We ran DFT-LDA on Se6SnTaZr in No. 156 and found that its density of states within about 0.2 eV of the Fermi level is 0.314 states/eV per atom.

We ran DFT (PBEsol) on As4GeMg2Si in No. 82 and found that its longitudinal speed of sound in a polycrystal is 4.926 km/s, its transverse speed of sound in a polycrystal is 2.584 km/s and its elastic Debye temperature is 298.2 K.

When Cd2S2Se3Zn3 in No. 44 ((001)-plane biaxial strain: +0.5%) is calculated with DFT (PBEsol) (remark: doubtful), the mean electronic relative permittivity is 7.172 and the long-wavelength refractive index (mean over directions) is 2.678.

When YZn2Al3 in P6/mmm is calculated with DFT (PBEsol), the density of states within about 0.2 eV of the Fermi level is 0.400 states/eV per atom, the Drude plasma energy (mean over directions) is 5.585 eV, the Drude plasma energy (in the basal plane) is 5.443 eV, the Drude plasma energy (along c) is 5.858 eV, the resistivity times mean free path, ρλ (mean over directions) is 11.74 10⁻¹⁶ Ω m² and the resistivity times mean free path, ρλ (in the basal plane) is 12.65 10⁻¹⁶ Ω m².

When Mn2IrB2 in Cmmm is calculated with HSE06 hybrid DFT, the theoretical band gap is 0.00 eV.

When CdMg3O4 in No. 187 (in the Mg3ZnO4 lattice) is calculated with HSE06 hybrid DFT, the mean distance to the nearest neighbour is 1.997 Å and the mean distance from the Cd site to its 5 nearest neighbours is 2.109 Å.

When AlCLaO in No. 166 is calculated with DFT (PBEsol), the bulk modulus is 138 GPa.

We ran GFN1-xTB (tight binding) on Ga4NP2As in Pm and found that its lowest optical phonon at the zone centre (negative if imaginary) is 59.98 cm⁻¹.

When F in C2/m (at 1.5 GPa) is calculated with r2SCAN+D3(BJ) (remark: doubtful), the lattice constant a is 5.026 Å, the lattice constant b is 2.943 Å, the lattice constant c is 3.748 Å, the density is 2.527 g/cm³, the mean distance to the nearest neighbour is 1.398 Å and the shortest distance from F to its first shell of neighbours is 1.398 Å. As measured, F2 (solid) at ambient pressure has a density of 1.9 g/cm³.

When PtTiW2 in No. 40 is calculated with DFT-LDA, the volume is 15.2 Å³ per atom.

We ran PET-OMAD-S (machine-learned potential) on rock-salt gallium nitride in No. 225 (ε_[001] = -2%, uniaxial) and found that its energy relative to the unstrained cell is 2.969 meV/atom and its uniaxial stress, positive in tension is -5.184 GPa.

When HfTe in I41md (+2.25% shear strain between [110] and [001]) is calculated with MACE-MPA-0 (machine-learned potential), the energy relative to the unstrained cell is 2.523 meV/atom and the shear stress is 1.543 GPa.

When AuMgSc2 in No. 225 is calculated with HSE06 hybrid DFT, the formation energy is -0.46 eV per atom.

We ran PBEsol+SOC on Al5V2Zn in No. 65 and found that its density of states within about 0.4 eV of the Fermi level is 0.470 states/eV per atom.

When P3PbSbSn2Zn in No. 1 ((100)-plane biaxial strain: +1%) is calculated with DFT-LDA (remark: without LO-TO splitting), the highest zone-center phonon frequency is 335 cm⁻¹.

When Ag2FeSnS4 in Fmm2 is calculated with DFT (PBEsol), the net magnetic moment is 0.00 μB per atom.